First-principles data

Q: What does HSE06 on r2SCAN+rVV10 geometries give for a free-standing (112) film of 8 cation layers cut from tetragonal (P42/nmc) Hf0.5Zr0.5O2 (indexed on a 3.6 × 3.6 × 5.2 Å cell, Hf and Zr in alternate planes, at +3% biaxial strain, bare) (remark: not checked against measurements)?
A: The total energy of the uncleaved crystal at matching strain relative to that of undeformed monoclinic bulk (space group P21/c) is 167.7 meV per cation.

Task: estimate the r2SCAN on r2SCAN+rVV10 geometries result for a c-ZrO$_{2}$ (111) slab in vacuum (Fm-3m, 5 cation layers) (at -3% biaxial strain, bare, held to its symmetry) (remark: not checked against measurements).
Answer: total energy of the uncleaved crystal at matching strain relative to that of undeformed monoclinic bulk (space group P21/c) 236.3 meV per cation

Task: estimate the r2SCAN on r2SCAN+rVV10 geometries result for a free-standing (100) slab of nonpolar orthorhombic (Pbcn) HfO$_{2}$ with 6 cation layers (Miller indices referred to a 4.9 × 5.7 × 5.2 Å cell, under -3% biaxial strain, clean surfaces) (remark: not checked against measurements).
Answer: total energy of the uncleaved crystal at matching strain relative to that of undeformed monoclinic bulk (space group P21/c) 139.8 meV per cation